| Compound | Space group | Theory | Formation energy per atom [eV per atom] |
|---|---|---|---|
| MnHg2In4Sn2 | #10 | DFT (r2SCAN) | 0.01 |